{"compound": "SiO₂(101) (α-cristobalite, single SiOH: 4.9 nm⁻²)", "system": "C atom (in C7H11Ru; bonded to 2 H, C and Ru; one of 2 alike) of the adsorbed product of the step O-H* + Ru(EtCp)(dmpd) → O-Ru(dmpd)* + EtCpH (dmpd = 2,4-dimethylpentadienyl), adsorbed at a surface density of 0.61 × 10¹⁴ per cm²", "method": "HSE06 ΔSCF on r²SCAN+rVV10 geometries", "remark": "its lab check passed, but had no case like this; the product may have lower forms", "C 1s core ionization energy (relative to the vacuum level of the surface with no adsorbate, calibrated using one experimental peak) [eV]": 289.76}
{"compound": "hydroxylated m-HfO₂(1̄11) slab with 2.3 singly coordinated and 2.3 bridge-bonded OH groups per nm² of surface", "system": "C atom (in C10H31N5Ta; bonded to 3 H and N; one of 10 alike) of reacted Ta(NMe2)5 (turned into C10H31N5Ta (with H from the slab, on Hf and O)), adsorbed at a surface density of 0.76 × 10¹⁴ per cm²", "method": "PBEsol ΔSCF on r²SCAN+rVV10 geometries", "remark": "its lab check passed, but had no case like this; other products may be lower", "C 1s core ionization energy (relative to the vacuum level of the surface with no adsorbate, calibrated using one experimental peak) [eV]": 289.95}
{"compound": "clean Ru(0001) surface", "system": "C atom (bonded to 3 H and C) of intact adsorbed acetic acid, adsorbed at a surface density of 0.99 × 10¹⁴ per cm²", "method": "PBEsol ΔSCF on r²SCAN+rVV10 geometries", "remark": "the hole is probably overscreened in this small cell; a charge-transfer final state, so the main line may lie higher", "BE(C 1s) relative to the Fermi edge with single-line experimental calibration [eV]": 285.75}
{"compound": "bare Mo(110)", "system": "C atom (in C4F4; bonded to 2 F and C, and to Mo of the surface) of reacted hexafluorobutadiene (split into C4F4 (on Mo) and 2 × F (on Mo)), coverage 0.89 per nm²", "method": "r²SCAN ΔSCF on r²SCAN+rVV10 geometries", "remark": "its lab check passed, but had no case like this; other products may be lower", "BE(C 1s) relative to the Fermi edge with single-line experimental calibration [eV]": 287.13}